Ca2Pt4Zn3Sn (space group P-4m2), In substituting for Zn (5-fold site), 1 in 12
functional: r²SCAN
substitution energy E_sub: 0.11 eV

Ti2GaN (11-20) surface (space group R3m), d_slab = 4.4 Å
functional: HISS
WF: 3.53 eV

Ag9Cu (100) surface (space group C2/m), d_slab = 9.9 Å
functional: HSE
computed bandgap: 0.00 eV

Ba2Ag4Zn3Ga (space group C222)
functional: SG4
DOS near EF (about ±0.4 eV): 0.522 states/eV per atom

VAu8 (110) surface (space group I4/mmm), d_slab = 6.2 Å
functional: GGA-PBEsol
remark: not the ground state
magnetization M: 0.28 μB/atom

NbRuNiAl (space group F-43m), (110) surface, 8.6 Å film
functional: BLYP
DOS near EF (about ±0.2 eV): 0.801 states/eV per atom

Ba2Au4ZnGa3 (space group C222), Pb_Ga (4-fold site), 1 in every 9 substituted
functional: GGA-PBEsol
substitution energy E_sub: 0.38 eV

Ba6Ag5Ga (space group C2/m), V_Ag⁰ (site 1 of 3), 24-atom supercell, elemental reference states
functional: GGA-PBEsol
energy of formation: 0.45 eV